First-principles data

Within r²SCAN, the (210) Mn₂Ga₅ surface (P4/mbm, No. 127) is found to have a surface energy of 0.98 J/m2.

Within PBEsol, the (331) LiRhIn₂ surface (Fm3̄m, No. 225) (remark: perhaps lowered by a distortion) is found to have a surface energy of 1.04 J/m2.

Within r²SCAN, the (01-1) surface of Mg8Hg3RhS12 (P1) (remark: may be polar) is found to have a surface energy of 0.68 J/m2.

Within r²SCAN, the (111) Ba₄Sn₃O₁₀ surface (Cmce, No. 64) (remark: perhaps lowered by a distortion) is found to have a surface energy of 0.82 J/m2.

Within r2SCAN+rVV10, the (101̄3) hcp cadmium surface is found to have a surface energy of 0.75 J/m2. Measurements on Cd (phase not stated) find a mean surface energy of 0.675 J/m² (563 to 573 K).

A (011̄2) slab of MoB₃ (molybdenum triboride) (R3̄m, No. 166) was studied in PBEsol, where its surface energy equals 2.97 J/m2.

Within r²SCAN, the (011̄2) AlVO₃ surface (R3c, No. 161) is found to have a surface energy of 1.50 J/m2.

The (001) surface of CoP (Pnma) was studied in r²SCAN, where its surface energy equals 1.27 J/m2.

Within r²SCAN, the (310) sigma-Nb₂Pt surface is found to have a surface energy of 2.54 J/m2.

the (21̄1̄6) dolomite-type MgSn(BO₃)₂ surface was studied in r2SCAN+rVV10, where its surface energy equals 1.47 J/m2.

Within RPBE, the (001) Cu₃Ag₄ surface (I4/mmm, No. 139) is found to have a surface energy of 0.62 J/m2.

Within r2SCAN+rVV10, the (210) ordered CuInTe₁.₅S₀.₅ surface (C2, No. 5) is found to have a surface energy of 0.53 J/m2.

The (211) surface of CaYRuH6 (F-43m) was studied in r²SCAN, where its surface energy equals 0.99 J/m2.

Within r²SCAN, the (112) TbMgGa₃ surface (I4̄m2, No. 119) is found to have a surface energy of 0.76 J/m2.

the (112̄0) h-yttrium indium oxide surface was studied in r2SCAN+rVV10, where its surface energy equals 1.20 J/m2.

the (110) Fe₂CoSn surface (F4̄3m, No. 216) was studied in r²SCAN, where its surface energy equals 1.49 J/m2.

The (301) surface of orthorhombic Sb2Se3 (Pnma) was studied in r2SCAN+rVV10, where its surface energy equals 0.26 J/m2.

Within r²SCAN, the (100) NaCl-type thorium monoarsenide surface is found to have a surface energy of 0.86 J/m2.

The (110) surface of Zr8N5 (C2/m) was studied in r²SCAN, where its surface energy equals 2.06 J/m2.

the (310) Sc₄C₃ surface (I4̄3d, No. 220) was studied in r2SCAN+rVV10 (remark: may be polar), where its surface energy equals 2.17 J/m2.

Within r²SCAN, the (010) CsBSe₃ surface (P2₁/c, No. 14) is found to have a surface energy of 0.14 J/m2.

the (114) HgBeTe₂ surface (I4̄2d, No. 122) was studied in r2SCAN+rVV10, where its surface energy equals 0.53 J/m2.

Within r²SCAN, the (011) cristobalite-type gallium phosphate surface (C222₁, No. 20) is found to have a surface energy of 0.92 J/m2.

Within r²SCAN, the (010) Ca₃Ag₂Ga₉ surface (Pmmn, No. 59) is found to have a surface energy of 0.87 J/m2.

Within r²SCAN, the (202̄1) Sc₃CuAl₃Ge₂ surface (P6̄2m, No. 189) is found to have a surface energy of 1.36 J/m2.

Within r²SCAN, the (110) RhPSe surface (P2₁3, No. 198) is found to have a surface energy of 1.48 J/m2.

the (211) Sc₄AgAlSi₄ surface (P4/m, No. 83) was studied in r²SCAN, where its surface energy equals 1.42 J/m2.

Within r²SCAN, the (111) ScRh₂Cd surface (Fm3̄m, No. 225) is found to have a surface energy of 1.89 J/m2.

the (101̄0) NiAs-type aluminum arsenide surface (P6₃/mmc, No. 194) was studied in r2SCAN+rVV10, where its surface energy equals 1.00 J/m2.

the (112̄3) CdIn₄Bi₄S surface (R3m, No. 160) was studied in r2SCAN+rVV10, where its surface energy equals 0.44 J/m2.

A (331) slab of HfB₁₂ (hafnium dodecaboride) (Fm3̄m, No. 225) was studied in r2SCAN+rVV10, where its surface energy equals 3.05 J/m2.

Within r²SCAN, the (010) CsAgCO₃ surface (Ibca, No. 73) is found to have a surface energy of 0.16 J/m2.